Computed values

| Formula | Case | Method | Remark | Bader charge of C (ground state) [e] | Bader charge of C (with the core hole, counting its charge) [e] | Adsorbate's gain of Bader electrons with the core hole (which overstates the charge transfer) | Range of the initial-state C 1s shifts over the like atoms (highest less lowest) [eV] |
|---|---|---|---|---|---|---|---|
| am-SiO₂ with a surface concentration of 4.1 Si-CH₃ moieties per nm² | C atom (in a molecule with no bond to the surface; bonded to 2 H, O and C; one of 3 alike) of intact adsorbed (3-aminopropyl)triethoxysilane, coverage = 0.69/nm2 | r2SCAN on r2SCAN+rVV10 geometries | one small patch, and a learned potential made the glass | 0.52 | -0.55 | 0.04 | 0.32 |
| hydroxylated (1̄11) face of monoclinic-phase HfO₂ bearing 2.3 terminal and 2.3 bridging OH groups per square nanometer | C atom (bonded to 3 H and In; one of 2 alike) of intact adsorbed InMe3, coverage = 0.76/nm2 | r2SCAN on r2SCAN+rVV10 geometries | - | -0.38 | -1.19 | 0.15 | 0.16 |